DFT results

compound  space group  method  result
NbPbO3  Pm-3m  PBE  mean density of states in a window of roughly ±0.2 eV centred on EF 0.393 states/eV per atom
HgGaSeTe  C2  HSE06@PBE  calculated VBM–CBM gap 1.5 eV